Computed values

Q: What does DFT-r2SCAN give for Mn<sub>5</sub>Si [R32, no. 155] (remark: doubtful; without LO-TO splitting)?
A: The ω<sub>max</sub>(Γ) is 310 cm⁻¹.

Task: estimate the PET-OMAD-S (machine-learned potential) result for half-Heusler CoTiAs [F-43m, no. 216].
Answer: G<sub>H</sub> 82.08 GPa, Young's modulus (Voigt–Reuss–Hill average) 207.4 GPa, stiffness matrix element C11 251.2 GPa, stiffness matrix element C12 93.42 GPa, stiffness matrix element C44 84.27 GPa and VRH Poisson's ratio 0.263

Q: What does r²SCAN+D3(BJ) give for WVS₃Se [#156] ((0001) biaxial strain, ε = +1.5%)?
A: The magnetic moment is 0.16 Bohr magnetons per atom.

Q: What does DFT-r2SCAN give for InGaPSb [Pmm2] (+1.5% uniaxial strain along [100])?
A: The atomic volume is 27.3 Å³ per atom.